Simulation summary

Cs2UCl7 (space group C2/c) by r2SCAN+U => V$_{zz}$(Cs) -4.95 ×10²¹ V/m², η of the EFG at Cs 0.80, absolute value of eQV_zz/h at the cesium nucleus 0.411 MHz, highest Cs NQR frequency 0.082 MHz
HgCd$_{2}$SeS$_{2}$ (space group Cmc2$_{1}$, orthorhombic) by r2SCAN+rVV10 => V$_{zz}$(Cd) 1.67 ×10²¹ V/m², η of the EFG at Cd 0.04, V$_{zz}$(Se) -5.66 ×10²¹ V/m², η of the EFG at Se 0.96, V$_{zz}$(S) 2.49 ×10²¹ V/m², η of the EFG at S 0.20